Within r²SCAN+rVV10, ordered AuIn₀.₅Al₀.₅Se₂ (I222) is found to have a density of 7.01 g/cm^3, a signed distance to the hull of all other phases (positive above) of 18 meV atom⁻¹ and an atomization energy per atom of 3.64 eV/atom. Nb₃VO₆ (R3̄) was studied in GGA-PBE, where its cell volume per atom equals 13.0 A^3/atom. In the lab, Sc4Rh7Ge6 (Im-3m) shows a density of 8.269 g/cm³ (U4Re7Si6 type, 293 K). Sc4Rh7Ge6 (Im-3m) was studied in r2SCAN meta-GGA, where its density equals 8.28 g/cm^3, its signed distance to the hull of all other phases (positive above) equals -62 meV atom⁻¹, its atomization energy per atom equals 5.54 eV/atom and its D(EF) equals 0.44 per eV per atom. NaCoGeO₄ (Cmc2₁) was studied in r2SCAN meta-GGA, where its E_form equals -1.57 eV/atom.